Within MACE-MPA-0 (machine-learned potential), K2IrBr6 (potassium hexabromoiridate(IV)) in #225 is found to have a volume per atom of 33 Å3/atom.

The (110) face of Pd8Si2P in #12 (11.6 Å slab) was studied in HSE06 hybrid DFT (remark: doubtful: it includes the strain energy of another functional's geometry), where its E_surf equals 1.5 J/m^2.